First-principles data

Tb₃Co₁₁B₄ in P6/mmm | r2SCAN | mean Bader charge on terbium atoms 1.50 e | mean Bader charge on cobalt atoms -0.23 e | mean Bader charge on boron atoms -0.50 e